| Crystal | Space group | Functional | Volume per atom [Å3/atom] |
|---|---|---|---|
| rhombohedral ZnCdGeSiO6 | R3, #146 | r2SCAN | 10.2 |
| cubic Pb4TeS3 | Pm-3m, #221 | r2SCAN | 28.8 |
| SiGeO4 | P21/c | LDA | 8.3 |
| monoclinic Pb3Sn2Se4S | Cm, #8 | LDA | 26.0 |
| rhombohedral PbSnSeTe | R3m, #160 | PET-OMAD-S (machine-learned potential) | 29.7 |
| orthorhombic PdNiSi2 | Pmc21, #26 | PBEsol | 13.2 |
| monoclinic Bi2Sb2STeSe4 | Pm, #6 | PBE+D3(BJ) | 27.8 |
| monoclinic AlGa3P2As2 | Cm, #8 | PBE+D3(BJ) | 21.8 |